DFT results

[r²SCAN+rVV10] wolframite-type GaTaO4 (space group P2/c), (010) surface, 11.2 Å film: electron affinity = 4.2 eV
[PBEsol] WMo2Se4Te2, S substituting for Se (site 2 of 4) in a sheet, 1 in 12 (remark: doubtful): electron affinity = 3.9 eV